Computed values

clean β-Si₃N₄(0001) slab, band of the wag of CH2 bonded to C and N (2 modes per cell) at the reacting site after the step Hf(NEtMe)4 → Hf(NEtMe)3* + NEtMe*, 1.5 nm² cell
functional: rev-vdW-DF2
remark: such values missed their lab check in r2SCAN+rVV10; the product may have lower forms
harmonic wavenumber (intensity-weighted mean): 1342 cm-1

α-cristobalite SiO2(101) with 4.9 single silanols per nm², gain peak (mostly the antisymmetric deformation of CH3 bonded to N) in the infrared difference spectrum (after less before, reacting groups only, field normal to the surface, 20 cm-1 line width) of the step O-H* + Hf(NEtMe)4 → O-Hf(NEtMe)3* + HNEtMe, 1.6 nm² cell
functional: r2SCAN+rVV10
remark: such values missed their lab check in r2SCAN+rVV10; the product may have lower forms
harmonic wavenumber: 1483 cm-1

monoclinic HfO2 in P21/c, Zr on Hf's site next to interstitial H, charge +1, C1 symmetry, local vibrational mode: the highest of 2, mainly a stretch of O-H
functional: PBEsol at r2SCAN's lattice
harmonic wavenumber: 3251 cm-1

α-Al2O3 in R-3c, Mg on Al's site next to interstitial H, charge 0, C1 symmetry, local vibrational mode: the 2nd highest of 3, a bend or wag of H across its bond to O
functional: HSE06 at r2SCAN's lattice
harmonic wavenumber: 1375 cm-1

clean 2×1-reconstructed Si(001) surface, band of the symmetric Si-Cl stretch of Cl bonded to Si (one mode per cell) at the reacting site after the step SiH2Cl2(g) → SiHCl2* + H* (at neighbouring atoms of two dimers in one row (bare Ge and bare Ge)), 2.4 nm² cell
functional: rev-vdW-DF2
remark: the product may have lower forms
harmonic wavenumber: 489 cm-1

beta-Ga₂O₃ in C2/m, Be_Ga–C_O complex, charge +3, at a 6-fold site of Ga and a 4-fold site of O, C1 but nearly Cs symmetry, local vibrational mode: the highest of 3, an asymmetric O-C-O stretch
functional: r²SCAN
remark: its lab check passed, but had no case like this
harmonic wavenumber: 1355 cm-1
harmonic wavenumber (¹³C in place of ¹²C at the defect's C): 1319 cm-1

anatase TiO2 in I41/amd, interstitial H next to interstitial H, charge +2, C2h symmetry, local vibrational mode: the highest of 4, shared by the defect's H and H
functional: r²SCAN
harmonic wavenumber: 3574 cm-1
harmonic wavenumber (D in place of H at both of the defect's H): 2599 cm-1
harmonic wavenumber (¹⁸O in place of ¹⁶O at an O 0.98 Å from the defect's H): 3562 cm-1

HfZrO₄ in Pc, C_O–C_O complex, polar orthorhombic phase, Hf and Zr in alternate (001) planes, charge -2, at a 4-fold site of O and a 3-fold site of O, C1 symmetry, local vibrational mode: the 2nd highest of 2, an asymmetric Hf-C-Zr stretch
functional: r²SCAN
remark: its lab check passed, but had no case like this; may lie within the host's longitudinal optical band
harmonic wavenumber: 798 cm-1
harmonic wavenumber (¹⁸O in place of ¹⁶O at a nearby O): 796 cm-1

germanium (100)-(2×1) surface with one OH group and one hydrogen atom per dimer and the groups lined up on one side of the row, band of the torsion of CH3 bonded to N (mixed with the skeletal bend at Hf bonded to three N and O; 2 modes per cell) at the reacting site after the step O-H* + Hf(NMe2)4 → O-Hf(NMe2)3* + HNMe2, 1.3 nm² cell
functional: rev-vdW-DF2
remark: the product may have lower forms
harmonic wavenumber (intensity-weighted mean): 283 cm-1

Co(0001) (clean), band of the Co-S stretch of S bonded to C and three Co (mixed with the motion of the slab's own bonds; one mode per cell) at the reacting site after the step EtSH → SEt* + H* (EtSH dissociates at a bond to H), 0.8 nm² cell
functional: rev-vdW-DF2
remark: such values missed their lab check in r2SCAN+rVV10; the product may have lower forms
harmonic wavenumber: 326 cm-1

4H-SiC, P_Si–Oᵢ complex, 4H polytype, charge +1, C1 symmetry, local vibrational mode: the 2nd highest of 3 found about its light atoms, mostly of atoms other than the defect's O and P, in a phonon gap
functional: RPBE at r2SCAN's lattice
remark: its lab check passed, but had no case like this; the defect has a further local mode, which wasn't calculated
harmonic wavenumber: 710 cm-1

2H-MoS₂ in P6₃/mmc, O_S–Hᵢ complex, 2H polytype, at the measured lattice, charge +1, C3v symmetry, local vibrational mode: the 2nd highest of 3, a bend or wag of H across its bond to O, 2-fold degenerate
functional: GGA-PBEsol
harmonic wavenumber: 764 cm-1

C in Fd-3m, As on C's site next to N on C's site, charge 0, Cs symmetry, local vibrational mode: the only one found about its light atoms
functional: PBEsol at r2SCAN's lattice
remark: further local modes may be missing
harmonic wavenumber: 1473 cm-1

hydroxylated (1̄11)-oriented monoclinic ZrO₂ surface with 4.5 × 10¹⁴ bridging OH/cm², band of the bend of OH bonded to two Zr (the lower in wavenumber of 2 such; 3 modes per cell), 1.3 nm² cell
functional: r2SCAN+rVV10
remark: such values missed their lab check in r2SCAN+rVV10
harmonic wavenumber (intensity-weighted mean): 713 cm-1
harmonic wavenumber with D in place of H: 527 cm-1

Ru(0001) (clean), band of the C-H stretch of CH2 bonded to C and three Ru (the lower in wavenumber of 2 such; one mode per cell) at the reacting site before the step Et* + H* → C2H6 (earlier: C2H6 dissociates at a bond to H), 1.0 nm² cell
functional: rev-vdW-DF2
remark: such values missed their lab check in r2SCAN+rVV10
harmonic wavenumber: 2243 cm-1

InGaZnO₄ in P2/m, N_O–v_In complex, Ga and Zn ordered in rows, charge +2, C1 symmetry, local vibrational mode: the highest of 3
functional: PBEsol at r2SCAN's lattice
remark: its lab check passed, but had no case like this
harmonic wavenumber: 1247 cm-1

InP, Be_In–Hᵢ complex, charge 0, C3v symmetry, local vibrational mode: the 7th highest of 7 found about its light atoms, mostly of atoms other than the defect's H and Be, in a phonon gap
functional: r²SCAN
remark: its lab check passed, but had no case like this; further local modes may be missing
harmonic wavenumber: 209 cm-1
harmonic wavenumber (D in place of the defect's H): 206 cm-1

gaseous RhOF2⁺, singlet, cation of: difluorooxorhodium
functional: ωB97X-D3(BJ)
remark: a ground state's spin is unsure
harmonic wavenumber (mode 1 of 6 in ascending order): 129 cm-1
harmonic wavenumber (mode 2 of 6 in ascending order): 198 cm-1
harmonic wavenumber (mode 3 of 6 in ascending order): 215 cm-1
harmonic wavenumber (mode 4 of 6 in ascending order): 713 cm-1
harmonic wavenumber (mode 5 of 6 in ascending order): 763 cm-1
harmonic wavenumber (mode 6 of 6 in ascending order): 1197 cm-1

gaseous ClF2, name: chlorine difluoride
functional: ωB97X-D3(BJ)
harmonic wavenumber (mode 1 of 3 in ascending order): 263 cm-1
harmonic wavenumber (mode 2 of 3 in ascending order): 584 cm-1
harmonic wavenumber (mode 3 of 3 in ascending order): 593 cm-1

GaN, Si_Ga, charge +1, C3v symmetry, local vibrational mode: the 2nd highest of 5, mostly of atoms other than the defect's Si
functional: r²SCAN
remark: may lie within the host's longitudinal optical band
harmonic wavenumber: 772 cm-1
harmonic wavenumber (³⁰Si in place of ²⁸Si at the defect's Si): 772 cm-1
harmonic wavenumber (¹⁵N in place of ¹⁴N at an N 1.78 Å from the defect's Si): 758 cm-1

ZnO, S_O–Hᵢ complex, charge +1, Cs symmetry, local vibrational mode: the 2nd highest of 4 found about its light atoms, a bend or wag of H across its bond to O
functional: HSE06 at r2SCAN's lattice
remark: further local modes may be missing
harmonic wavenumber: 907 cm-1

Mo(110) (clean), band of the twist of NH2 bonded to two Mo (one mode per cell) at the reacting site after the step NH3 → NH2* + H* (NH3 dissociates at a bond to H), 1.1 nm² cell
functional: r2SCAN+rVV10
remark: such values missed their lab check in r2SCAN+rVV10; the product may have lower forms
harmonic wavenumber: 645 cm-1
harmonic wavenumber with D in place of H: 457 cm-1

Si0.5Ge0.5(100)-(2×1), with one H on each dimer atom, gain peak (mostly the rock of CH3 bonded to N; the lower in wavenumber of 2 such) in the infrared difference spectrum (after less before, reacting groups only, field normal to the surface, 20 cm-1 line width) of the step Si-H* + Hf(NMe2)4 → Si-Hf(NMe2)3* + HNMe2, 1.2 nm² cell
functional: r2SCAN+rVV10
remark: one random arrangement of the alloy; the product may have lower forms
harmonic wavenumber: 1149 cm-1

hexagonal La2O3 in P-3m1, Al on La's site, charge 0, C3 but nearly C3v symmetry, local vibrational mode: the 2nd highest of 3, mostly of atoms other than the defect's Al
functional: HSE06 at r2SCAN's lattice
remark: its lab check passed, but had no case like this
harmonic wavenumber: 664 cm-1